1. KInP2S7 in C2, at p = 1 GPa: evGW@r²SCAN theoretical bandgap 4.05 eV
2. SnMoSe4 in Cm: LDA volume 21.6 Å³/atom